DFT results

With r2SCAN+rVV10, we obtain for polar Pca2₁ ZrO2 containing Fe on 12.5% of cation sites together with compensating O-site vacancies on 3.12% of O sites (zero stress, single Zr28Fe4O62 SQS, homogeneous polarization switching via the tetragonal phase) (remark: not checked against measurements; the reversed state isn't stable) a kinetic barrier to reach the tetragonal polymorph of 15.5 meV per formula unit.

With r2SCAN+rVV10, we obtain for polar Pca2₁ Hf0.5Zr0.5O2 containing Ga on 12.5% of cation sites together with compensating O-site vacancies on 3.12% of O sites (zero stress, single Hf14Zr14Ga4O62 SQS, homogeneous polarization switching via the tetragonal phase) (remark: not checked against measurements; the tetragonal structure is distorted; the reversed state isn't stable) a kinetic barrier to reach the tetragonal polymorph of 13.0 meV per formula unit.

Calculations on polar Pca2₁ Hf0.5Zr0.5O2 containing Sr on 9.38% of cation sites together with compensating O-site vacancies on 4.69% of O sites (zero stress, single Zr15Hf14Sr3O61 SQS, homogeneous polarization switching via the tetragonal phase) with HSE06 on r2SCAN+rVV10 geometries (remark: not checked against measurements; the tetragonal structure is distorted; the reversed state isn't stable) yield a kinetic barrier to reach the tetragonal polymorph of 19.7 meV per formula unit.

Calculations on polar Pca2₁ ZrO2 containing Nd on 12.5% of cation sites together with compensating O-site vacancies on 3.12% of O sites (zero stress, single Zr28Nd4O62 SQS, homogeneous polarization switching via the tetragonal phase) with HSE06 on r2SCAN+rVV10 geometries (remark: not checked against measurements; the polar phase is strongly distorted; the tetragonal structure is distorted; the reversed state isn't stable) yield a kinetic barrier to reach the tetragonal polymorph of 7.0 meV per formula unit.

With r2SCAN+rVV10, we obtain for polar orthorhombic (space group No. 29) Hf0.5Zr0.5O2 co-substituted with Gd (12.5% of cation sites) and Ge (6.25% of cation sites) plus compensating O-site vacancies (3.12% of O sites) (zero stress, single Hf13Zr13Gd4Ge2O62 SQS, homogeneous polarization switching via the tetragonal phase) (remark: not checked against measurements; the tetragonal structure is distorted; the reversed state isn't stable) a kinetic barrier to reach the tetragonal polymorph of 11.5 meV per formula unit.